Computed values

| compound | symmetry | case | theory | ⟨dNN⟩ [Å] | slab thickness between the outermost nuclei [Å] | separation of the closest pair of atoms [Å] |
|---|---|---|---|---|---|---|
| FeB-type YNi | - | (010) slab, 4.1 Å thin film | GGA-PBEsol | 2.458 | 2.090 | 2.291 |
| TiPtSi2 | #31 | (100) slab, 8.0 Å thin film | GGA-PBEsol | 2.493 | 6.239 | 2.449 |